Simulation summary

crystal & space group & case & theory & remark & result \\
\hline
magnesium tetrafluoroborate & C2/m & - & r2SCAN and r2SCAN+rVV10 & - & high-frequency relative permittivity 1.82; ionic contribution to the dielectric constant 1.75; refractive index n 1.35; birefringence Δn 0.002; sub-bandgap reflectance 0.022; electronic dipole polarizability 6.23 Å³ per formula unit \\
LiBO2 & I-42d & electrons & r2SCAN + SOC & - & thermopower at 600 K for a doping level of 1e+18 cm⁻³ -503 uV/K; thermopower at 600 K for a doping level of 1e+19 cm⁻³ -307 uV/K; thermopower at 600 K for a doping level of 1e+20 cm⁻³ -130 uV/K \\
ordered Ba3Sb0.5P1.5 & P2_1/m & - & r2SCAN+rVV10 & without LO-TO splitting & maximum zone-center phonon frequency (no LO-TO splitting) 244 1/cm \\
aurous sulfide & Pn-3m & XPS S 2p3/2 signal & HSE & - & binding energy E_B (E_VBM = 0) 161.46 eV \\